Q: What does PBEsol on HSE06 bands+SOC give for BInN2 (P-4m2)?
A: The electron mobility (directional average, 300 K) is 699.4 cm² V⁻¹ s⁻¹, the electron mobility perpendicular to the c axis at 300 K is 705.9 cm² V⁻¹ s⁻¹, the electron mobility μ_e in the c direction at 300 K is 686.4 cm² V⁻¹ s⁻¹, the μ_n (∥ strain plane, avg., 300 K) is 696.2 cm² V⁻¹ s⁻¹, the electron mobility μ_e normal to the strain plane at 300 K is 705.9 cm² V⁻¹ s⁻¹ and the μ_p at 300 K (isotropic average) is 85.49 cm² V⁻¹ s⁻¹.

Q: What does PBEsol on HSE06 bands+SOC give for C2SiTi (R3m) (remark: doubtful)?
A: The electron mobility (directional average, 300 K) is 63.48 cm² V⁻¹ s⁻¹, the electron mobility perpendicular to the c axis at 300 K is 66.46 cm² V⁻¹ s⁻¹, the electron mobility μ_e in the c direction at 300 K is 57.50 cm² V⁻¹ s⁻¹, the longitudinal electron mobility (parallel to stress, 300 K) is 66.46 cm² V⁻¹ s⁻¹ and the μ_n (⊥ stress, avg., 300 K) is 61.98 cm² V⁻¹ s⁻¹.